Calculated properties

[PBE0-D3(BJ) on r2SCAN+rVV10 geometries] amorphous SiO2 (densified), one CO2 molecule, at one cell's bottleneck, in a ring of 8 Si and 8 O atoms, centred 1.85 Å from the nearest atom of the undisturbed glass, closest contact C to O 2.39 Å (remark: not checked against measurements; the glass is a bond-switching model): barrier to permeation (highest point of the easiest path through the glass, relative to the free gas) = 2.21 eV, barrier to diffusion (highest point of the easiest path through the glass, relative to the lowest site) = 2.15 eV
[rev-vdW-DF2 on r2SCAN+rVV10 geometries] SiCO glass without hydrogen (carbon content 9 at.%, represented by Si42C10O64), one H2O molecule, at one cell's bottleneck, in a ring of 14 Si, 2 C and 12 O atoms, centred 2.95 Å from the nearest atom of the undisturbed glass, closest contact H to O 2.17 Å (remark: not checked against measurements; the glass is a bond-switching model; for the intact gas, which may also react with the glass): barrier to permeation (highest point of the easiest path through the glass, relative to the free gas) = -0.24 eV, barrier to diffusion (highest point of the easiest path through the glass, relative to the lowest site) = 0.33 eV